Simulation summary

r2SCAN+D3(BJ)-ATM run on La4Ba3O9 (space group R3, #146), point defect Br_O (site 3 of 3), substitution level 1/18 finished: calculated largest spacing between adjacent energy levels near the Fermi level = 3.147 eV, calculated energy separation between the highest filled and lowest empty states = 0.000 eV
DFT-r2SCAN run on Al8CuPtIr2 (space group P422, #89), point defect Fe_Cu, substitution level 1/4 (remark: doubtful: the cells may differ in a second way, such as a distortion that only some of them made, so their differences needn't come from the stated change) finished: a = 6.014 Å, cell length c = 5.401 Å, ⟨d⟩ from the doped site to its 10 NNs = 2.524 Å, volumetric strain based on volume per atom = 4.720 %